Computed values

Formula  Space group  Case  Theory  Remark  Result
amorphous gallium zinc oxide (Ga:Zn = 1:2 in atomic ratio) with interstitial hydrogen  -  E_F − E_CBM = 0, Δμ = 0 with respect to ½H2  DD-PBE0  a learned potential made the glass; not checked against measurements  standard deviation of the formation energy over sites, charge state +1 0.25 eV; SD over sites of the formation energy E_f in the -1 charge state (non-hydride configurations excluded at -1) 0.28 eV
CaPtGe  Pnma  r2SCAN structure, axes b < a < c  r2SCAN meta-GGA  -  areal ballistic conductance for transport normal to the (111) plane 0.458 ×10¹⁵ S/m²